Simulation summary

At the r²SCAN+rVV10 level, wurtzite AlN with 8.33% Zn and 8.33% Hf on the cation sublattice (σ = 0, monodomain, single SQS configuration, Al40Zn4Hf4N48) (remark: this method missed its lab check) shows a piezoelectric constant d33 of 7.6 pm/V, a piezoelectric constant d31 of -3.1 pm/V, a piezoelectric constant d15 of -2.9 pm/V and a piezoelectric constant d33,f of a clamped film (along c) of 5.43 pm/V.
According to optB88-vdW//rev-vdW-DF2, CNH2 adsorbed on Rh(111) already carrying 4.0 C adatoms per square nanometre (surface cell area 1.01 nm²) (remark: the same calculation in rev-vdW-DF2 missed its lab check on clean surfaces) has a formation energy (against CH4(g), NH3(g) and H2(g)) of 0.84 eV and a change in adsorption energy from the clean surface (positive if weaker) of 0.20 eV.
At the B3LYP-D4/C-PCM level, water-solvated Ge(GeH3)3-H (reactant state, dash marks the bond to be attacked) shows a Ge-H distance (bond to the leaving group) of 1.548 Å.
At the LAK on r²SCAN geometries level, an O atom (bonded to 2 Ga and 2 Zn; to 2 Ga and 1 Zn without the defect; 3.16 Å from the defect) at an O vacancy (charge +2; the missing O was bonded to 2 In and 1 Zn; nearest metals In at 2.2 Å, In at 2.5 Å, Zn at 2.7 Å, Ga at 3.4 Å and Ga at 3.5 Å) in amorphous In-Ga-Zn-O (In:Ga:Zn = 1:3:2) (remark: such values missed their lab check; a learned potential made the glass; includes a lasting rearrangement of the glass) shows a quadrupole coupling C_Q of ¹⁷O of 3.38 MHz.
At the r²SCAN with HSE06 band edges level, an O_i center in fluorite CaF2 (growth conditions chosen to minimise the dopant's formation energy, O chemical potential -1.1 eV referenced to the element) (remark: a lower state may be missing; the guest may have taken a host atom's site; not checked against measurements) shows a formation energy with Fermi level at valence band top (charge -1) of 8.12 eV, a formation energy with Fermi level at valence band top (charge -2) of 13.18 eV and a formation energy with Fermi level in mid gap of 3.40 eV.
At the PBEsol ΔSCF on r²SCAN+rVV10 geometries level, an O atom (in OH; bonded to H, and to Si of the surface) of reacted HCOOH (split into OH (on Si) and CHO (on Co and Si)) on CoSi2(111) (bare, Si-Co-Si termination) (surface coverage 0.91 nm⁻²) (remark: not checked against measurements; other products may be lower) shows a core-level O 1s binding-energy shift (relative to O bonded to H and C in gaseous HCOOH, after adding the adsorbate-free surface's work function) of -4.24 eV.
At the r²SCAN+rVV10 level, the reaction Hf* + 4 F* + 3 HBr(g) → Hf vacancy + HfFBr3(g) + 3 HF(g) at a top Hf atom (originally bonded to 6 F) on amorphous HfF4 (a-HfF4) (1.39 nm² surface cell) (remark: this method missed its lab check on which materials etch; one site of one small amorphous model) shows an overall reaction energy per atom removed of 3.55 eV.
At the PBEsol level, a Cr_i center in beta-Si3N4 (lowest-energy state along the hop path) (remark: the supercell may bias an open shell's anisotropy; not checked against measurements) shows a lowest principal value of the elastic dipole (positive if it expands the crystal) (charge +1, Fermi level at the valence band top) of 2.9 eV, a middle principal value of the elastic dipole (positive if it expands the crystal) (charge +1, Fermi level at the valence band top) of 5.0 eV and a highest principal value of the elastic dipole (positive if it expands the crystal) (charge +1, Fermi level at the valence band top) of 5.0 eV.